First-principles data

Calculations on the (010) surface of Ti2WMoC4 (space group C2/m) (4.6 Å film) with SevenNet-l3i5 (machine-learned potential) yield a surface energy σ of 3.1 J/m^2.
Calculations on a (110)-oriented surface of Mn$_5$Fe$_2$Ni$_3$ (space group P4/mmm, tetragonal) (d$_{slab}$ = 8.0 Å) with MEAM (force field) yield a surface energy σ of 1.3 J/m^2.
Calculations on the (100) surface of Ti5Zn2Al (space group I4/mmm) (9.9 Å film) with PBEsol yield a surface energy σ of 2.0 J/m^2.
With PBEsol, we obtain for a (010)-oriented surface of PdCu$_4$ (space group C2/m, monoclinic) (d$_{slab}$ = 5.5 Å) a surface energy σ of 1.8 J/m^2.
Calculations on the (010) surface of In3AlN3P (space group Cm) (3.6 Å film) with PBEsol yield a surface energy σ of 1.3 J/m^2.
Calculations on a (101)-oriented surface of NbV$_4$Mn$_5$ (space group P4/mmm, tetragonal) (d$_{slab}$ = 5.6 Å) with PBEsol yield a surface energy σ of 3.6 J/m^2.
Calculations on the (010) surface of La5IrGa2 (space group Pbam) (12.1 Å film) with r2SCAN+SOC (remark: doubtful: it includes the strain energy of another functional's geometry) yield a surface energy σ of 0.8 J/m^2.
With LDA, we obtain for a (11$\bar{2}$0)-oriented surface of Cd$_4$HgSTe$_4$ (space group R3m, rhombohedral) (d$_{slab}$ = 6.8 Å) (remark: doubtful: it includes the strain energy of another functional's geometry) a surface energy σ of 0.3 J/m^2.
Calculations on the (10-10) surface of MgYAl (space group P-62m) (6.3 Å film) with PBEsol yield a surface energy σ of 1.4 J/m^2.
Calculations on a (100)-oriented surface of SrPtAs (space group I4$_1$md, tetragonal) (d$_{slab}$ = 12.8 Å) with PET-MAD-S 1.6 (machine-learned potential) yield a surface energy σ of 0.9 J/m^2.
With r2SCAN, we obtain for a (110)-oriented surface of TiIrZn$_2$ (space group F$\bar{4}$3m, cubic) (d$_{slab}$ = 12.9 Å) (remark: doubtful: the cells may differ in a second way, such as a distortion that only some of them made, so their differences needn't come from the stated change) a surface energy σ of 1.7 J/m^2.
With HSE06, we obtain for a (001)-oriented surface of Ag$_4$SnSe$_5$ (space group I4/m, tetragonal) (d$_{slab}$ = 8.2 Å) (remark: doubtful: it includes the strain energy of another functional's geometry) a surface energy σ of 0.3 J/m^2.
Calculations on the (10-11) surface of Ce2N2Se (space group P-3m1) (6.1 Å film) with PET-OMat-S (machine-learned potential) yield a surface energy σ of 1.0 J/m^2.
Calculations on the (010) surface of SrTlO2Br (space group P21/m) (6.5 Å film) with r2SCAN yield a surface energy σ of 0.4 J/m^2.
Calculations on a (110)-oriented surface of Y$_3$Au$_2$Ga (space group P4/mmm, tetragonal) (d$_{slab}$ = 5.0 Å) with SG4 (remark: doubtful: it includes the strain energy of another functional's geometry) yield a surface energy σ of 1.2 J/m^2.
With PBEsol, we obtain for a (010)-oriented surface of Ru$_3$Pt$_2$Ag (space group Cm, monoclinic) (d$_{slab}$ = 4.1 Å) a surface energy σ of 2.5 J/m^2.